First-principles data

At the LAK on r2SCAN geometries level, an O atom (bonded to 2 In and 2 Zn; 2.93 Å from the defect) at interstitial H (charge -1; as a hydroxyl; nearest metals Zn at 2.4 Å, Zn at 2.4 Å, Zn at 2.4 Å, Zn at 2.9 Å and Zn at 3.0 Å) in InGaZnO₄ (amorphous) (remark: such values missed their lab check; a learned potential made the glass; metals trap two of the electrons, and in HSE06 such forms are almost never as stable as charge +1; includes a lasting rearrangement of the glass; the sign means little, as η is near 1) shows a ¹⁷O quadrupolar coupling constant C_Q of -3.42 MHz.